First-principles data

Within LAK on r2SCAN geometries, Ge-doped AlSb (F-43m, 2.7×10²⁰ cm⁻³, 1.56% of Al sites substituted) (neutral dopants in a periodic supercell, lattice constants fixed at the undoped r2SCAN+rVV10 values, without SOC) (remark: not checked against measurements) is found to have a theoretical mean energy of the minority-spin impurity band in the gap (above the valence band edge) of 1.49 eV, a theoretical bottom of the minority-spin impurity band in the gap (above the valence band edge) of 1.20 eV, a theoretical top of the minority-spin impurity band in the gap (above the valence band edge) of 1.57 eV, a filling of the minority-spin impurity band in the gap of 4 %, a share on Ge of the minority-spin impurity band in the gap of 19 % and a share on Ge's neighbors of the minority-spin impurity band in the gap of 46 %.

the gas-phase dissociative ionization e⁻ + In(SiCl3)Cl2 → In(SiCl3)Cl + Cl⁺ + 2 e⁻ was studied in CCSD(T)//ωB97X-D3(BJ) (remark: not checked against measurements), where its thermochemical threshold energy at 0 K equals 16.70 eV.

A Ga atom (bonded to 4 O; to 5 O without the defect; 2.33 Å from the defect) at interstitial H (charge +1; as a hydroxyl; nearest metals Ga at 2.3 Å, Ga at 2.3 Å, Zn at 2.4 Å, Ga at 2.7 Å and Zn at 3.0 Å) in amorphous Ga-Zn oxide (Ga:Zn = 1:1) was studied in LAK on r2SCAN geometries (remark: such values missed their lab check; a learned potential made the glass; includes a lasting rearrangement of the glass), where its quadrupole coupling C_Q of ⁷¹Ga equals 25.4 MHz.

Within r²SCAN, decohesion at a (101̄0) layer of scandium atoms substituting for gallium in gallium nitride GaN (P6₃mc) (hexagonal wurtzite, scandium at 1.51 atoms per nm² or 1 per 4 primitive cells in the plane, uncharged cell, to be split between atomic planes 1.84 Å apart exposing Ga and N on both surfaces, Sc embedded in the host before separation) is found to have a Bader charge of Sc of 1.89 e, a shortest Sc-N distance of 2.057 Å and an expansion normal to the sheet of 0.06 Å.